First-principles data

crystal & symmetry & functional & result \\
\hline
Te (tellurium) & R$\bar{3}$m, rhombohedral & r2SCAN+rVV10 & nearest neighbours (Te–Te) 3.03 Å \\
AlInS$_{2}$ & C2/m, monoclinic & r2SCAN+rVV10 & nearest neighbours (Al–S) 2.25 Å; nearest neighbours (In–S) 2.94 Å \\
Br$_{7}$Cd$_{3}$Rb & C2/m, monoclinic & r2SCAN+rVV10 & nearest neighbours (Cd–Br) 2.66 Å; nearest neighbours (Rb–Br) 3.42 Å \\
Bi5O7Br & Cmce & r2SCAN+rVV10 & nearest neighbours (Bi–O) 2.10 Å; nearest neighbours (Bi–Br) 3.40 Å \\
BiN$_{2}$Th$_{2}$ & I4/mmm, tetragonal & r2SCAN & nearest neighbours (Th–N) 2.34 Å; nearest neighbours (Bi–Th) 3.74 Å \\
Mg$_{3}$Se$_{2}$Te & Cc, monoclinic & r2SCAN+rVV10 & nearest neighbours (Mg–Se) 2.57 Å; nearest neighbours (Mg–Te) 2.76 Å \\
K2MoOCl5 & Pnma & r2SCAN+rVV10 & nearest neighbours (Mo–O) 1.66 Å; nearest neighbours (Mo–Cl) 2.40 Å; nearest neighbours (K–Cl) 3.17 Å \\
PaN & Fm-3m & r2SCAN & nearest neighbours (Pa–N) 2.47 Å \\
hollandite-type BaO$_{12}$Ru$_{6}$ & - & r2SCAN & nearest neighbours (Ru–O) 1.90 Å; nearest neighbours (Ba–O) 2.72 Å \\
Pd$_{3}$S & Cmcm, orthorhombic & r2SCAN & nearest neighbours (Pd–S) 2.30 Å \\
Co$_{2}$O$_{5}$Sr$_{2}$ & Cc, monoclinic & r2SCAN & nearest neighbours (Co–O) 1.79 Å; nearest neighbours (Sr–O) 2.42 Å \\
Ga$_{2}$GeO$_{4}$ & Ama2, orthorhombic & r2SCAN & nearest neighbours (Ga–O) 1.78 Å; nearest neighbours (Ge–O) 1.91 Å \\
VOF$_{3}$ (vanadium trifluoride oxide) & Cmc2$_{1}$, orthorhombic & r2SCAN+rVV10 & nearest neighbours (V–O) 1.60 Å; nearest neighbours (V–F) 1.74 Å \\
BSe$_{2}$Ta$_{2}$ & R$\bar{3}$m, rhombohedral & r2SCAN+rVV10 & nearest neighbours (Ta–B) 2.30 Å; nearest neighbours (Ta–Se) 2.60 Å \\
CaF$_{4}$Pd & I4/mcm, tetragonal & r2SCAN & nearest neighbours (Pd–F) 1.99 Å; nearest neighbours (Ca–F) 2.36 Å \\
rutile manganous fluoride & - & r2SCAN+U & nearest neighbours (Mn–F) 2.11 Å \\
CaNi2As2 & I4/mmm & r2SCAN & nearest neighbours (Ni–As) 2.34 Å; nearest neighbours (Ca–As) 3.15 Å \\
GdAlO$_{3}$ (gadolinium orthoaluminate) & R$\bar{3}$c, rhombohedral & r2SCAN & nearest neighbours (Al–O) 1.89 Å; nearest neighbours (Gd–O) 2.30 Å \\
X2-Y2SiO5 & C2/c & r2SCAN & nearest neighbours (Si–O) 1.62 Å; nearest neighbours (Y–O) 2.21 Å \\
Ca$_{4}$H$_{12}$Rh$_{3}$ & Im$\bar{3}$m, cubic & r2SCAN & nearest neighbours (Rh–H) 1.69 Å; nearest neighbours (Ca–H) 2.57 Å \\
Magnéli phase O$_{13}$V$_{7}$ & - & r2SCAN+U & nearest neighbours (V–O) 1.70 Å \\
Br$_{5}$InTl$_{2}$ & I4mm, tetragonal & r2SCAN+rVV10 & nearest neighbours (In–Br) 2.51 Å; nearest neighbours (Tl–Br) 3.36 Å \\
AlPSSe$_{3}$ & P1, triclinic & r2SCAN+rVV10 & nearest neighbours (P–S) 2.06 Å; nearest neighbours (P–Se) 2.21 Å; nearest neighbours (Al–S) 2.28 Å \\
TiP (titanium(III) phosphide) & P6$_{3}$/mmc, hexagonal & r2SCAN & nearest neighbours (Ti–P) 2.44 Å \\